| formula | space group | system | functional | remark | result | measured |
|---|---|---|---|---|---|---|
| orthorhombic BaMnSe2 | Pnma | - | r²SCAN | - | crystallographic density Dx 5.00 g cm⁻³; cohesion energy 4.26 eV atom⁻¹ | - |
| monoclinic Co3In2P4 | P21/m | - | r2SCAN+rVV10 | - | formation energy from the elements -0.34 eV atom⁻¹ | - |
| orthorhombic LiCu3SiTe4 | P2221 | - | HSEsol | - | magnetic moment 0.00 μB/atom | - |
| CoScVS4 | P4122 | - | r2SCAN+rVV10 | - | energy above the lowest-energy combination of other phases 48 meV per atom; cohesion energy 5.13 eV atom⁻¹ | - |
| cubic V6RuTl | Pm-3 | - | r²SCAN | - | compression modulus 198 GPa | - |
| monoclinic Sr3GeO4 | P21/m | - | r²SCAN | - | crystallographic density Dx 4.95 g cm⁻³; cohesion energy 5.20 eV atom⁻¹ | - |
| (0001)-oriented trigonal Ta2NbMn3 surface | P-3m1 | nonmagnetic calculation | r²SCAN | - | γ_surf 3.50 J m⁻² | - |
| tetragonal AgCuHgSiS4 | I-4 | - | r²SCAN | - | crystallographic density Dx 5.30 g cm⁻³; energy above the lowest-energy combination of other phases 7 meV per atom; cohesion energy 3.42 eV atom⁻¹ | - |
| monoclinic LiYMn3O8 | Cm | - | r2SCAN+U | the magnetic order is undecided | magnetic moment 0.69 μB/atom | - |
| trigonal La4AsO2 | P-3 | - | r2SCAN+rVV10 | - | formation energy from the elements -2.26 eV atom⁻¹ | - |
| monoclinic Pd3Te2 | P21/m | - | r²SCAN | - | magnetic moment 0.00 μB/atom | - |
| V7Mn8Si | R3m | - | r²SCAN | - | formation energy from the elements -0.23 eV atom⁻¹ | - |
| orthorhombic Ba5(BO3)3Cl | C2221 | - | r²SCAN | - | compression modulus 68 GPa | - |
| Cu2Au2TiO4 | P42/n | - | r2SCAN+U | - | crystallographic density Dx 6.46 g cm⁻³; energy above the lowest-energy combination of other phases 333 meV per atom | - |
| rock-salt SnSb | Fm-3m | - | r2SCAN+rVV10 | - | crystallographic density Dx 7.02 g cm⁻³; cohesion energy 3.14 eV atom⁻¹; electronic density of states at the Fermi level N(EF) 0.367 per eV per atom | density = 6.94 g/cm³ (B1) |
| LiMgAs | F-43m | - | an optimally tuned hybrid with spin-orbit coupling | - | theoretical bandgap energy 2.22 eV | - |